{"formula": "CuZnGaS3", "sg": "C222", "xc": "DFT (r2SCAN)", "remark": "the crystal is unstable", "energy given off on taking up O2 [eV per molecule]": 4.15}